At the r²SCAN level, ScAlIn2O6 (space group R3) (remark: doubtful) shows a hole effective mass (harmonic mean over directions) of 2.681 m_e.
At the PW91 level, a two-dimensional structure of SnPtS2Se2 (+1.6% biaxial strain in its plane) shows a hole effective mass (harmonic mean over directions) of 0.441 m_e.
At the GGA-PBE level, Sn2PtS5Se (space group Cm) (+3% biaxial strain in the (100) plane) shows a hole effective mass (harmonic mean over directions) of 0.492 m_e.
At the AM05 level, a two-dimensional structure of AgSbBr4 (remark: doubtful) shows a hole effective mass (harmonic mean over directions) of 1.149 m_e.
According to PBEsol+D3, Ga3P2As (space group P3m1) has a hole effective mass (harmonic mean over directions) of 0.164 m_e, a G_Hill of 47.24 GPa, an isotropic Young's modulus in the Voigt–Reuss–Hill (VRH) scheme of 119.4 GPa, an elastic tensor component C11 of 156.2 GPa and an elastic tensor component C12 of 53.25 GPa.
At the rVV10 level, PbSnO2 (space group Cmc21) (at 1.5 GPa) (remark: doubtful) shows a hole effective mass (harmonic mean over directions) of 1.793 m_e.
According to PBE+D3(BJ), BaSrMgTeO6 (space group F-43m) has a hole effective mass (harmonic mean over directions) of 1.129 m_e.
At the revPBE level, rock-salt SrSe (space group Fm-3m) (+2.4% uniaxial strain along [001]) shows a hole effective mass (harmonic mean over directions) of 0.437 m_e.
According to GGA-PBEsol, Zr3Si3N8 (space group R3) has a hole effective mass (harmonic mean over directions) of 1.895 m_e.
According to LDA (VWN), Zr3GeO8 (space group C2/m) has a hole effective mass (harmonic mean over directions) of 2.098 m_e.
At the r²SCAN level, stannite CuZn2GaS4 (+1% uniaxial strain along [001]) shows a hole effective mass (harmonic mean over directions) of 0.548 m_e, an energy relative to the unstrained structure of 0.364 meV/atom and a σ_uniaxial (tensile > 0) of 0.631 GPa.
According to PBE+D3(BJ), ordered Mg0.5Zn0.5S0.25Te0.75 (space group Pm) (+1.6% biaxial strain in the (001) plane) has a hole effective mass (harmonic mean over directions) of 0.292 m_e.
At the PBE+D3 level, In6Te2Se3S (space group Cm) shows a hole effective mass (harmonic mean over directions) of 0.181 m_e.
According to GGA-PBE, NaMgVO4 (space group Cmcm) has a hole effective mass (harmonic mean over directions) of 2.529 m_e.
According to PBE+D3(BJ), LuGa3O6 (space group Cm) (+1.2% biaxial strain in the (010) plane) has a hole effective mass (harmonic mean over directions) of 0.973 m_e.
According to WC, Sr2HfZrO6 (space group P4/mmm) (remark: doubtful) has a hole effective mass (harmonic mean over directions) of 1.228 m_e.